First-principles data

In2CrAlO6 (space group R3, No. 146) by LDA -> atomic volume 10.2 A^3/atom